Simulation summary

formula & symmetry & system & method & remark & ordinary Hall effect (OHE) coefficient at 295 K (weak field, negative for electrons) [×10⁻¹⁰ m³/C] \\
\hline
SrPb3 & Pm-3m & r2SCAN structure & r²SCAN + SOC + Boltzmann transport with a constant relaxation time & the same calculation in r2SCAN missed its lab check on Hall coefficients for a constant mean free path; the lattice has imaginary phonons at 295 K in one or more functionals & -3.21 \\